Computed values

At the rVV10 level, ordered Ge0.5Sn0.5S0.75Te0.25 (Amm2, #38) shows a hole mass (harmonic mean over directions) of 0.355 m_e.

According to WC, Ca2ZnWO6 (I4/m) has a hole mass (harmonic mean over directions) of 0.732 m_e.

According to r²SCAN, ordered In0.2Ga0.8Sb (I-4, #82) has a hole mass (harmonic mean over directions) of 0.047 m_e.

At the EV93 level, ordered Hf0.75Ti0.25RhBi (P-43m, #215) shows a hole mass (harmonic mean over directions) of 0.360 m_e.

According to GGA-PBEsol, MgCdZnSe3 (Imm2, #44) has a hole mass (harmonic mean over directions) of 0.299 m_e, a shear modulus (Hill average) of 18.20 GPa, a Young's modulus (Hill average) of 49.09 GPa, a Poisson's ratio (Hill average) of 0.349 and a longitudinal speed of sound in a polycrystal of 4.051 km/s.

According to GGA-PBEsol, Na2PbGeTeSe3 (Cm) has a hole mass (harmonic mean over directions) of 0.625 m_e, a shear modulus (Hill average) of 6.49 GPa, a Young's modulus (Hill average) of 18.05 GPa, a highest zone-centre vibration of the computed cell of 265.9 cm⁻¹, an energy of mixing from Na2PbGeSe4 and Na2PbGeTe4 in the Cm structure of 1.471 meV/atom and a Poisson's ratio (Hill average) of 0.391.

At the GGA-PBEsol level, InGaAl4P2Sb4 (Cm, #8) shows a hole mass (harmonic mean over directions) of 0.159 m_e, a shear modulus (Hill average) of 31.97 GPa, a Young's modulus (Hill average) of 81.33 GPa, a highest zone-centre vibration of the computed cell of 423.3 cm⁻¹, an energy of mixing from GaAl2PSb2 and InAl2PSb2 in the Imm2 structure of 0.758 meV/atom and a Poisson's ratio (Hill average) of 0.272.

According to GGA-PBEsol, LaScO2S (P4mm, #99) has a hole mass (harmonic mean over directions) of 0.857 m_e, a shear modulus (Hill average) of 38.18 GPa, a Young's modulus (Hill average) of 101.5 GPa, an elastic constant C11 of 192.9 GPa and an elastic constant C12 of 70.35 GPa.

According to rVV10, CaZnAsI (R-3m) has a hole mass (harmonic mean over directions) of 0.266 m_e, a shear modulus (Hill average) of 15.70 GPa, a Young's modulus (Hill average) of 40.12 GPa, an elastic constant C11 of 69.55 GPa and an elastic constant C12 of 20.51 GPa.

According to GGA-PBEsol, Sr2SnF8 (C2/m, #12) (remark: doubtful) has a hole mass (harmonic mean over directions) of 2.437 m_e.

At the r2SCAN+rVV10+SOC level, NaCuInGaTe4 (I-4, #82) shows a hole mass (harmonic mean over directions) of 0.190 m_e.

According to WC, BaCdTe2 (I-4m2, #119) has a hole mass (harmonic mean over directions) of 0.220 m_e.